Q: What does r2SCAN give for HgCr2S4 [Fd-3m]?
A: The mass density is 5.266 g/cm³, the mean nearest-neighbour (NN) spacing is 2.434 Å, the a-axis lattice constant is 10.30 Å and the average Hg-site bond length (4 nearest neighbors) is 2.515 Å.
Experimentally, it has a density of 5.32 g/cm³ (spinel) and a = 10.237 Å (spinel).

Task: estimate the r2SCAN result for double perovskite Ba2CoMoO6 (-2% biaxial strain in the (001) plane) (remark: doubtful: the cells may differ in a second way, such as a distortion that only some of them made, so their differences needn't come from the stated change).
Answer: mass density 6.677 g/cm³, mean nearest-neighbour (NN) spacing 2.111 Å, minimum distance from Mo to its nearest neighbors 1.923 Å, longest Mo bond length in the first coordination shell 1.939 Å and relative change in the (001) interplanar spacing 4.079 %